Simulation summary

At the r2SCAN+rVV10 level, a loss peak (mostly the bend of OH bonded to Hf and Si) in the infrared difference spectrum (after less before, reacting groups only, field normal to the surface, 20 cm-1 line width) of the step O-HfBr3* + H2S → O-HfBr2(SH)* + HBr (earlier: HfBr4 binds at O-H and loses Br as HBr) on (101) surface of α-cristobalite SiO<sub>2</sub> with 4.9 Q³ silanols/nm² (1.6 nm² cell) (remark: such values missed their lab check in r2SCAN+rVV10; the product may have lower forms) shows a vibrational frequency in the harmonic approximation of 1145 cm^-1.